Simulation summary

Calculations on zirconium substituting for niobium (Zr_{Nb}) (site 1 of 5) in Nb14SnZn [P4/mmm] (on 1 of 28 sublattice sites) with r²SCAN yield a near-Fermi-level density of states (DOS, window half-width ≈ 0.4 eV) of 1.022 states/eV per atom.
With GW (G0W0 from HSE06), we obtain for antimony substituting for arsenic (Sb_{As}) in AsCuO4Tl2 [P2_1] (on 1 of 4 sublattice sites) a computed largest gap near EF of 3.468 eV and a computed HOMO-LUMO energy gap ΔEHL of 3.468 eV.
Calculations on the (110) surface of RhInBi [F-43m] (16.0 Å film) with HSE06 yield a computed band gap of 0.00 eV.
With BEEF-vdW, we obtain for silver substituting for palladium (Ag_{Pd}) (next to 6 Pd, 1 Pt and 5 Sb) in Pd3PtSb [C2/m] (on 1 of 18 sublattice sites) a near-Fermi-level density of states (DOS, window half-width ≈ 0.4 eV) of 0.622 states/eV per atom.
With PBEsol, we obtain for CdSnCl6 [R-3] (remark: without LO-TO splitting) an ω_max(Γ) of 304 cm⁻¹.
Calculations on the (010) facet of Cs4O4Rh [C2/m] (film thickness 9.9 Å) with r²SCAN yield a computed band gap of 0.69 eV.
With r2SCAN+D3(BJ)-ATM, we obtain for copper substituting for silver (Cu_{Ag}) (site 1 of 2) in Ag3Pt [I4/mmm] (on 1 of 24 sublattice sites) a near-Fermi-level density of states (DOS, window half-width ≈ 0.4 eV) of 0.267 states/eV per atom.
Calculations on CaO4Sb [P-1] with HSE06 yield a computed band gap of 4.54 eV.